compound & symmetry & case & functional & remark & result \\
\hline
(10$\bar{1}$0) Mn$_{2}$Ge surface & P$\bar{6}$2m, no. 189 & film thickness 11.1 Å & PBEsol & - & density of states within about 0.2 eV of the Fermi level 0.848 states/eV per atom; spin polarisation near the Fermi level -14.78 %; largest spin moment on one atom 3.255 μB \\
(100) CaPdAuAg surface & I$\bar{4}$m2, no. 119 & film thickness 8.3 Å & HSE06 & - & density of states within about 0.2 eV of the Fermi level 0.356 states/eV per atom \\
(10$\bar{1}$0) La$_{6}$IrSn$_{2}$ surface & P$\bar{6}$2m, no. 189 & film thickness 7.3 Å & PBEsol & - & density of states within about 0.2 eV of the Fermi level 1.158 states/eV per atom \\
Hf$_{2}$ZrNbN$_{4}$ & I$\bar{4}$m2, no. 119 & - & PBEsol & - & density of states within about 0.2 eV of the Fermi level 0.373 states/eV per atom; shear modulus (Hill average) 163.1 GPa; Young's modulus (Hill average) 412.1 GPa; elastic constant C11 645.4 GPa; elastic constant C12 113.0 GPa; elastic constant C13 112.3 GPa \\
NiAuSn4 & P21/c & (001) surface, 13.2 Å film & r2SCAN & doubtful & density of states within about 0.2 eV of the Fermi level 0.522 states/eV per atom \\
TmPd2Si2 & I4/mmm & - & PBEsol+SOC & - & density of states within about 0.2 eV of the Fermi level 2.166 states/eV per atom; largest spin moment on one atom 1.221 μB; largest orbital moment on one atom, in size 2.305 μB \\
(10$\bar{1}$0) Mg$_{3}$La$_{3}$PdIn$_{2}$ surface & P$\bar{6}$2m, no. 189 & film thickness 19.8 Å & r²SCAN+SOC & - & density of states within about 0.2 eV of the Fermi level 0.977 states/eV per atom \\
(11$\bar{2}$0) Hf$_{2}$Ni$_{3}$CuAl$_{2}$ surface & P3m1, no. 156 & film thickness 10.2 Å & HSE12s & - & density of states within about 0.2 eV of the Fermi level 0.517 states/eV per atom \\